First-principles data

With r2SCAN, we obtain for rhombohedral MgHfO3 (magnesium hafnate) (space group R-3, No. 148) (temperature: 600) a lattice thermal conductivity along [001] at 600 K obtained by solving the BTE with r2SCAN force constants of 4.36 W/m-K. Calculations on diamond cubic Si (space group Fd-3m) (temperature: 600) with r2SCAN yield a lattice thermal conductivity along [001] at 600 K obtained by solving the BTE with r2SCAN force constants of 67.38 W/m-K. With r2SCAN, we obtain for chalcopyrite BeSiAs2 (temperature: 600) a lattice thermal conductivity along [001] at 600 K obtained by solving the BTE with r2SCAN force constants of 49.33 W/m-K. With r2SCAN, we obtain for monoclinic SrP3 (space group C2/m, No. 12) (temperature: 600) a lattice thermal conductivity along [001] at 600 K obtained by solving the BTE with r2SCAN force constants of 1.47 W/m-K.